First-principles data

formula & system & method & remark & reaction energy (each species adsorbed separately) [eV] \\
\hline
reaction Ru(Me-amd)2(CO)2* + O* → Ru(Me-amd)2(CO)* + CO2* on Ru(0001) & Me-amd: N,N'-dimethylacetamidinate & RPBE//rev-vdW-DF2 & this method puts whole depositions too far uphill & 0.59 \\
Si$_2$H$_6$* dissociation to 2 SiH$_3$* on Mo(110) pre-covered with 10.7 Si atoms/nm² & supercell area of 1.12 nm² & rev-vdW-DF2 & not checked against measurements & -1.29 \\